* β-Si3N4(0001) with a mixed termination of 6.0 OH nm⁻² and 6.0 NH nm⁻², etch step (*N)2(*NH)Si(OH) + HF(g) + H2O(g) → (*N)(*NH)SiF(OH) + *NH + H2O(g) (HF breaking the Si-N back bond (to *N), with H2O as the proton's relay), 1.50 nm² surface cell: r2SCAN+rVV10 (remark: one edge is a state of the slab's back; the surface is metastable, as it has a lower form) computed gap between the highest occupied and lowest unoccupied levels of the thin slab before reaction, including surface states 4.63 eV, computed band gap Eg of the thin slab after reaction (surface states included, any gas-phase product removed) 4.64 eV